We ran r2SCAN on a film, in (010) orientation, of LaAcS4 (thickness: approx. 8 Å, indexing: ordered cell, substitution: Sc for outermost Ac) and found that its conduction band minimum below the vacuum level is 3.55 eV.
When a sheet of Cu2CrS4 [I-42m] (3 layers) is calculated with optB88-vdW, the conduction band minimum below the vacuum level is 5.25 eV.